Simulation summary

With PBEsol+SOC, we obtain for tetragonal ZrTa₂N (No. 129) a plasma energy of 4.3 eV, a root mean square Fermi speed of 0.41 ×10⁶ m/s, a coupling weighted logarithmic mean phonon energy of 16 meV, a coupling weighted root mean square phonon energy of 23 meV, a lambda times mean square phonon energy of 260 meV² and a phonon energy below which half of lambda lies of 15 meV.